DFT results

compound; symmetry; functional; cell volume per atom [Å³/atom]
CaPb2Sb2; R-3m; r2SCAN+rVV10; 32.7
HfW2N4; Pnnm; r2SCAN; 11.3